Q: What does OrbMol (a learned potential, on PBE0 structures) give for H3Ge–NH2 bond insertion by AlF?
A: The binding energy E_b of the complex is 43.06 kJ/mol, the E(TS) − E(separated reactants) for insertion is 45.81 kJ/mol and the energy change of the reaction is -165.29 kJ/mol.

Q: What does r²SCAN (VASP, on a learned potential's structure, mesh ang: 32) give for a Σ5(310) grain boundary in Cu with S at interstitial site 1 and O at interstitial site 2?
A: The grain boundary segregation energy per defect is -1.31 eV and the specific grain-boundary energy is -1.12 J/m2.

Q: What does PET-MAD (a learned potential, unrelaxed) give for a substitutional antimony impurity at the amorphous-Ti0.50Si0.50-on-Si contact (sample 16, atomic plane 2, Si site 4, first shell of 3 Ti and 3 Si)?
A: The energy of segregation from the bulk is -0.956 eV.

Q: What does r²SCAN (VASP, relaxed) give for wide sample 9 of the a-Ti0.50(Si,Ge)0.50/Si0.5Ge0.5 contact stack with one Si atom of the amorphous film (site 20, adjacent to 6 Ti and 1 Si) replaced by Se?
A: The energy of segregation from the bulk is -2.33 eV, the Φ_Bn shift is -0.0156 eV and the dopant-induced volume change ΔV is 1.71 Å³.

Task: estimate the PET-MAD (a learned potential) result for boron diffusion via Si⁰-Si³⁺-O in Si(110)/SiO2 interface model E (entry 2, d(Si-Si) = 2.30 Å, ∠Si-O-Si = 121°) with a net charge of +1.
Answer: site energy difference (final site minus initial site) 0.814 eV and migration energy 1.83 eV

Task: estimate the kinetic Monte Carlo on the mean of r²SCAN and BEEF-vdW result for oxygen on the (111) face of gold after a 30-langmuir dose of O2 at 400 K (remark: a saddle wasn't confirmed).
Answer: surface coverage of O atoms 0.00 ML

Task: estimate the r²SCAN (VASP, relaxed) result for a substitutional sulfur impurity at the amorphous-Hf0.50Si0.50-on-Si contact (sample 4, atomic plane 1, Si site 3, first shell of 1 Hf and 4 Si).
Answer: energy of segregation from the bulk -1.55 eV, Φ_Bn shift 0.0397 eV and dopant-induced volume change ΔV -0.593 Å³

Task: estimate the r²SCAN (VASP, relaxed) result for the Sb-doped a-Ti0.50(Si,Ge)0.50/Si0.5Ge0.5 contact stack (wide sample 9, dopant occupying Ge site 5 in the film, next to 2 Ti, 2 Ge and 2 Si).
Answer: energy of segregation from the bulk -1.10 eV, Φ_Bn shift -0.0327 eV and dopant-induced volume change ΔV 5.48 Å³

Q: What does hybrid DFT (HSE06) give for P hopping along O-Si⁴⁺-O at a Si(111)/SiO2 interface, model A (around 20: Si-O-Si 140° and 120°) at -3.1% strain?
A: The site energy difference (final site minus initial site) is -0.115 eV and the migration energy is 2.55 eV.

Q: What does r²SCAN (VASP, relaxed) give for B for Si in plane 3 (site 1, with 4 Si as neighbours) at a contact of amorphous Ti0.50Si0.50 on Si, wide sample 1?
A: The energy of segregation from the bulk is -0.901 eV, the Φ_Bn shift is 0.158 eV and the dopant-induced volume change ΔV is -10.0 Å³.

Task: estimate the DFT (r2SCAN) result for B for Ge in the film (site 3, with 4 Ti and 3 Si as neighbours) at a contact of amorphous Ti0.50(Si,Ge)0.50 on Si0.5Ge0.5, wide sample 3.
Answer: dopant-induced volume change ΔV -16.9 Å³, E_res after dopant removal 0.00029 eV and unsigned residual change in volume following dopant removal 0.20 Å³

Task: estimate the PET-MAD (a learned potential) result for the O jump along Si³⁺–(NH)_O–Si⁴⁺ at the SiO2/Si(001) interface (model A, across, no. 2, θ(Si–O–Si) = 124°, strain ε = +8.0%).
Answer: energy of formation relative to the atom in the silicon crystal 3.67 eV and migration energy 0.598 eV

Q: What does PET-MAD (a learned potential) give for Se migration along Si⁴⁺-O-Si⁴⁺ in amorphous SiO2 (model B, across site 16, Si-O-Si angle 130°) under -2.1% strain?
A: The site energy difference (final site minus initial site) is 0.0761 eV and the migration energy is 0.97 eV.

Task: estimate the PET-MAD (a learned potential, grain ang: 18, relaxed ang: 13) result for a Σ13(510) grain boundary in Cu with a vacancy at the loose site and substitutional S at the tight site.
Answer: grain boundary segregation energy per defect -0.359 eV and excess volume per unit area 1.04 Å

Q: What does the mean of r²SCAN and BEEF-vdW give for O on the Pt(111) surface under +2% strain following a 1000 L O2 exposure at 250 K?
A: The differential adsorption energy ΔE_diff of the last O adatoms is -1.24 eV and the average adsorption energy per O atom is -1.24 eV.

Task: estimate the PET-MAD (a learned potential) result for a Σ19(116) grain boundary in Cu with C in hole 1 and C for its roomy atom, in a 2-fold cell.
Answer: grain boundary segregation energy per defect -0.723 eV, specific grain-boundary energy 0.491 J/m2 and excess volume per unit area 0.431 Å